{"formula": "gas-phase dissociative ionization e⁻ + Zr(iPr)(OMe)3 → Zr(iPr)(OMe)2 + OCH3⁺ (rearranged) + 2 e⁻", "xc": "B2GP-PLYP-D3(BJ)//ωB97X-D3(BJ)", "remark": "not checked against measurements", "thermochemical threshold at 0 K [eV]": 12.34}